Computed values

We ran r²SCAN on ZrTi5Sn3 (P63/mcm, #193) and found that its 4d-projected electron count per Zr site in the occupied bands is 3.3, its normalized first moment of the occupied Zr 4d projected density of states about E_F is -1.77 eV, its 3d-projected electron count per Ti site in the occupied bands is 3.0, its normalized first moment of the occupied Ti 3d projected density of states about E_F is -1.40 eV, its 5s-projected electron count per Sn site in the occupied bands is 1.3 and its normalized first moment of the occupied Sn 5s projected density of states about E_F is -8.28 eV.
When BaAu3As3 (Pm-3n, #223) is calculated with r²SCAN+rVV10, the 5p-projected electron count per Ba site in the occupied bands is 6.0, the normalized first moment of the occupied Ba 5p projected density of states about E_F is -14.28 eV, the 5d-projected electron count per Au site in the occupied bands is 9.5, the normalized first moment of the occupied Au 5d projected density of states about E_F is -5.07 eV, the 4s-projected electron count per As site in the occupied bands is 1.8 and the normalized first moment of the occupied As 4s projected density of states about E_F is -11.14 eV.